Task: estimate the r2SCAN result for Ta$_2$SrLi$_2$O$_7$ (space group Cmcm, No. 63).
Answer: magnetic moment per atom 0.00 Bohr magnetons per atom

Q: What does PBE give for Os$_3$Y$_2$B$_5$ (space group C2, No. 5)?
A: The theoretical density is 9.66 g cm⁻³, the E$_{compound}$ − E$_{competing}$ phases is 29 meV per atom, the E$_{coh}$ is 6.98 eV atom⁻¹ and the density of states at the Fermi level is 0.33 per eV per atom.

Task: estimate the rev-vdW-DF2 result for NaCsO (space group R$\bar{3}$m, No. 166).
Answer: exfoliation energy 9.8 meV/Å²

Q: What does r2SCAN give for CrMoF6 (space group R-3)?
A: The magnetic moment per atom is 0.00 Bohr magnetons per atom.

Q: What does r2SCAN give for Fe$_6$Sr$_5$O$_{18}$ (space group Immm, No. 71)?
A: The volume per atom is 11.3 Å³/atom.

Task: estimate the r2SCAN result for Ta5VIrAu (space group Pmm2).
Answer: largest local moment 1.03 Bohr magnetons, net magnetization 0.09 T, unsigned degree of spin polarisation at E$_F$ 9 % and FM stabilisation energy against the most favourable competing order 15 meV per magnetic atom

Task: estimate the r2SCAN+rVV10 result for PdIF (space group Pc, No. 7).
Answer: theoretical density 6.81 g cm⁻³ and E$_{coh}$ 3.05 eV atom⁻¹

Task: estimate the r2SCAN+rVV10 result for KV(BO3)2 (space group R-3).
Answer: B$_0$ 69 GPa

Task: estimate the HSE06 result for CdPbOCl$_2$ (space group P2$_1$/c, No. 14).
Answer: theoretical smallest direct gap 4.36 eV

Q: What does r2SCAN give for AlNi$_3$NaO$_5$ (space group P2/m, No. 10)?
A: The volume per atom is 9.3 Å³/atom.

Q: What does r2SCAN+D4 give for IrTeI (space group C2/m, No. 12)?
A: The magnetic moment per atom is 0.00 Bohr magnetons per atom.

Q: What does r2SCAN+rVV10 give for WS$_2$ (space group R$\bar{3}$m, No. 166)?
A: The theoretical density is 7.21 g cm⁻³, the E$_{compound}$ − E$_{competing}$ phases is 15 meV per atom and the E$_{coh}$ is 5.75 eV atom⁻¹.
Experimentally, WS2 (C7, P63/mmc) has a density of 7.5 g/cm³. Experimentally, WS2 (P63/mmc) has a cohesive energy of 5.78 eV per atom.

Q: What does PBE give for Eu2GaTaO6 (space group P21/c)?
A: The volume per atom is 12.5 Å³/atom.

Q: What does r2SCAN+rVV10 give for PTeO$_4$F (space group P4/n, No. 85)?
A: The magnetic moment per atom is 0.00 Bohr magnetons per atom.

Q: What does r2SCAN give for ZnSrSi (space group P6$_3$/mmc, No. 194)?
A: The formation enthalpy is -0.52 eV atom⁻¹.

Q: What does DD-RSH-CAM with spin-orbit coupling give for Th$_2$SeS$_3$ (space group Pmc2$_1$, No. 26)?
A: The theoretical VBM–CBM gap is 1.25 eV.

Task: estimate the PBE result for CrLi$_2$O$_4$ (space group R3, No. 146).
Answer: formation enthalpy -2.04 eV atom⁻¹
In the lab, CrLi2O4 (R-3) shows a formation enthalpy of -331.9 kcal/mol (298 K).

Task: estimate the r2SCAN+rVV10 result for Hg$_2$CuKI$_6$ (space group C2, No. 5).
Answer: theoretical density 5.07 g cm⁻³, E$_{compound}$ − E$_{competing}$ phases 47 meV per atom and E$_{coh}$ 2.06 eV atom⁻¹

Q: What does r2SCAN+U+rVV10 give for AlScMnO$_4$ (space group R3m, No. 160)?
A: The theoretical smallest direct gap is 2.99 eV.

Task: estimate the r2SCAN+rVV10 result for BiPbSe$_2$F (space group Pnma, No. 62).
Answer: theoretical VBM–CBM gap 1.43 eV

Q: What does HSE06 give for OH$_2$Br$_2$Cl$_2$ (space group Cm, No. 8)?
A: The theoretical smallest direct gap is 3.50 eV.

Q: What does r2SCAN+rVV10 give for BiAg$_2$YSe$_4$ (space group C2/m, No. 12)?
A: The magnetic moment per atom is 0.00 Bohr magnetons per atom.

Q: What does PBE give for CdY$_2$O$_4$ (space group Fd$\bar{3}$m, No. 227)?
A: The magnetic moment per atom is 0.00 Bohr magnetons per atom.

Q: What does r2SCAN give for Al$_3$Th (space group P6$_3$/mmc, No. 194)?
A: The theoretical VBM–CBM gap is 0.00 eV.
As measured, it has a band gap of 0 eV (a metal, no gap).

Task: estimate the HSE06 result for CeNaCs$_2$F$_6$ elpasolite.
Answer: magnetic moment per atom 0.10 Bohr magnetons per atom

Task: estimate the HSE06 result for FeNaPO$_5$ (space group P1, No. 1).
Answer: largest local moment 3.89 Bohr magnetons, net magnetization 0.00 T and FM stabilisation energy against the most favourable competing order -28 meV per magnetic atom

Q: What does r2SCAN give for CsTaCl6 (space group C2/c)?
A: The magnetic moment per atom is 0.00 Bohr magnetons per atom.

Q: What does r2SCAN give for Mg$_2$Sc$_6$H$_{11}$ (space group R3m, No. 160) (spin-restricted)?
A: The formation enthalpy is -0.63 eV atom⁻¹.

Q: What does r2SCAN+U give for Cr$_3$KO$_6$ (space group P2/m, No. 10)?
A: The theoretical density is 3.78 g cm⁻³, the E$_{compound}$ − E$_{competing}$ phases is 115 meV per atom and the density of states at the Fermi level is 0.22 per eV per atom.

Q: What does r2SCAN give for CoLiF$_4$ (space group P2$_1$/c, No. 14)?
A: The formation enthalpy is -2.53 eV atom⁻¹.

Q: What does PBE give for EuBaCs$_4$Te$_4$ (space group I222, No. 23)?
A: The theoretical density is 3.89 g cm⁻³, the E$_{compound}$ − E$_{competing}$ phases is 83 meV per atom and the E$_{coh}$ is 2.88 eV atom⁻¹.

Task: estimate the r2SCAN result for ReRbF$_6$ (space group R$\bar{3}$m, No. 166).
Answer: volume per atom 16.6 Å³/atom